First-principles data

Q: What does WC give for SnThK₂Se₂S₂ (P2/m) (remark: doubtful: it includes the strain energy of another functional's geometry)?
A: The enthalpy of mixing ΔH_mix from the P2/m end members K₂ThSnSe₄ and K₂ThSnS₄ is 21.23 meV atom⁻¹.